Simulation summary

r²SCAN shifted to the HSE06 gap predicts that Yb(CH3ON)2(HCO2)3 (C2, #5) has a refractive index at 589 nm in a direction 33° from the a axis of 1.55, a principal refractive index at 589 nm (axis inclined 52° to c) of 1.57 and a refractive index at 589 nm for light polarized along b of 1.58.
r²SCAN+rVV10 shifted to the HSE06 gap gives C12H32CaO19 (C2, #5) a principal refractive index at 589 nm (axis inclined 5° to c) of 1.55, a refractive index at 589 nm for light polarized along b of 1.57 and a n (λ = 589 nm, E nearly ⊥ bc) of 1.60.
r²SCAN+rVV10 shifted to the HSE06 gap predicts that RbCeSe2 (P6_3/mmc, #194) has a n_o(589 nm) of 2.16 and a n_c(589 nm) of 2.06.
r²SCAN shifted to the HSE06 gap predicts that Cu2S (Pnma, #62) has a RI at 589 nm (along a) of 3.61, a refractive index at 589 nm for light polarized along b of 4.15 and a n_c(589 nm) of 4.06.
r²SCAN+rVV10 shifted to the HSE06 gap predicts that C14H14Cl2N4Pb (P2/c) has a refractive index at 589 nm for light polarized along b of 1.82, a principal refractive index at 589 nm (axis inclined 21° to c) of 1.88 and a refractive index at 589 nm in a direction 14° from the a axis of 2.17.
r²SCAN shifted to the HSE06 gap predicts that ordered Rb1.5Na0.5ZnF4 (P-3m1, #164) has a n_o(589 nm) of 1.42 and a n_c(589 nm) of 1.43.
r²SCAN shifted to the HSE06 gap gives ordered K1.5Na0.5ZnF4 (P-3m1, #164) a n_o(589 nm) of 1.39 and a n_c(589 nm) of 1.41.
r²SCAN+rVV10 shifted to the HSE06 gap gives C12H10CuN6S2 (C2/c, #15) a principal refractive index at 589 nm (axis inclined 33° to c) of 1.75, a refractive index at 589 nm for light polarized along b of 2.16 and a refractive index at 589 nm in a direction 32° from the a axis of 2.29.
r²SCAN shifted to the HSE06 gap gives Ba2CrH7 (C2/c, #15) a principal refractive index at 589 nm (axis inclined 12° to c) of 1.97, a refractive index at 589 nm for light polarized along b of 1.97 and a refractive index at 589 nm in a direction 12° from the a axis of 2.00.
r²SCAN+rVV10 shifted to the HSE06 gap predicts that C10H9BrRu (P2_1/m, #11) has a refractive index at 589 nm for light polarized along b of 1.80, a n (λ = 589 nm, E nearly ⊥ bc) of 1.88 and a principal refractive index at 589 nm (axis inclined 5° to c) of 2.08.
r²SCAN shifted to the HSE06 gap gives Li2CePN (I4/mcm, #140) a n_o(589 nm) of 3.42 and a n_c(589 nm) of 4.12.
r²SCAN shifted to the HSE06 gap gives Pr2ZrSe5 (Pnma) a RI at 589 nm (along a) of 3.47, a refractive index at 589 nm for light polarized along b of 3.67 and a n_c(589 nm) of 3.44.
r²SCAN shifted to the HSE06 gap gives AgBePO4 (I-4) a n_o(589 nm) of 1.69 and a n_c(589 nm) of 1.68.
r²SCAN+rVV10 shifted to the HSE06 gap predicts that BaLa2In2Se7 (Pbam, #55) has a RI at 589 nm (along a) of 3.04, a refractive index at 589 nm for light polarized along b of 3.12 and a n_c(589 nm) of 3.08.
r²SCAN+U shifted to the HSE06 gap gives Mn3Cr3Nb2O16 (P1, #1) a principal refractive index at 589 nm (axis inclined 8° to c) of 2.40, a n (λ = 589 nm, E nearly ⊥ bc) of 2.61 and a refractive index at 589 nm in a direction 7° from the b axis of 3.36.
r²SCAN shifted to the HSE06 gap+SOC predicts that LiBaBiSe3 (P2_1/m, #11) has a refractive index at 589 nm in a direction 23° from the a axis of 3.46, a principal refractive index at 589 nm (axis inclined 38° to c) of 3.71 and a refractive index at 589 nm for light polarized along b of 3.93.
r²SCAN+U shifted to the HSE06 gap predicts that Ni2FePaO6 (R3) has a n_o(589 nm) of 2.30 and a n_c(589 nm) of 2.29.
r²SCAN+rVV10 shifted to the HSE06 gap predicts that TbBrCl2 (C2/m, #12) has a principal refractive index at 589 nm (axis inclined 16° to c) of 1.79, a refractive index at 589 nm in a direction 35° from the a axis of 1.82 and a refractive index at 589 nm for light polarized along b of 1.84.
r²SCAN+rVV10 shifted to the HSE06 gap gives FrPbI2Br (P4/mmm, #123) a n_o(589 nm) of 2.75 and a n_c(589 nm) of 2.40.
r²SCAN+rVV10 shifted to the HSE06 gap gives Ba(C2H2O4)(C2O4)·2H2O (C2/c, #15) a refractive index at 589 nm for light polarized along b of 1.57, a refractive index at 589 nm in a direction 13° from the a axis of 1.61 and a principal refractive index at 589 nm (axis inclined 40° to c) of 1.72.
r²SCAN+rVV10 shifted to the HSE06 gap gives C5H4BaN2O5 (P-1) a refractive index at 589 nm in a direction 10° from the a axis of 1.60, a refractive index at 589 nm in a direction 35° from the b axis of 1.87 and a principal refractive index at 589 nm (axis inclined 49° to c) of 1.89.
r²SCAN+rVV10 shifted to the HSE06 gap gives La2PdSe3 (Pnma, #62) a RI at 589 nm (along a) of 3.80, a refractive index at 589 nm for light polarized along b of 3.82 and a n_c(589 nm) of 3.97.
r²SCAN+rVV10 shifted to the HSE06 gap predicts that ordered Sr3Sb0.5AsP0.5 (P2_1/c, #14) has a principal refractive index at 589 nm (axis inclined 26° to c) of 3.38, a refractive index at 589 nm in a direction 60° from the a axis of 3.60 and a refractive index at 589 nm for light polarized along b of 3.82.
r²SCAN shifted to the HSE06 gap+SOC gives BaAlNpO6 (P312, #149) a n_o(589 nm) of 2.14 and a n_c(589 nm) of 1.99.